evGW@r2SCAN predicts that AuRhS₂ (space group R3̄m, no. 166) has a theoretical band gap of 1.5 eV. DFT-r2SCAN predicts that AgPdO₂ (space group Pmmm, no. 47) (in the AgCuO₂ lattice) has a theoretical band gap of 0.0 eV.